We ran DFT (r2SCAN) on SrCa₂Au (space group Pnma, #62) and found that its E_f is -0.47 eV per atom.

We ran DFT (r2SCAN) on Hf₃Rh₂C₂ (space group I4/mmm, #139) and found that its E_f is -0.97 eV per atom.

When rock-salt NbC (space group Fm-3m) is calculated with DFT (r2SCAN), the E_f is -0.64 eV per atom. As measured, it has a formation enthalpy of -33.6 kcal/mol (cubic).

We ran DFT (r2SCAN) on Co₆AlGe (space group P4/mmm, #123) and found that its E_f is -0.14 eV per atom.

We ran DFT (r2SCAN) on Sc₅Ge₃ (space group P6₃/mcm, #193) and found that its E_f is -0.92 eV per atom.

We ran r²SCAN+rVV10 on ThBC (space group P4₁22, #91) and found that its E_f is -0.59 eV per atom.

When Y₂ZrN₃ (space group C2/m, #12) is calculated with DFT (r2SCAN), the E_f is -1.97 eV per atom.

We ran DFT (r2SCAN) on CaRhIn4 (space group Pmma) and found that its E_f is -0.52 eV per atom.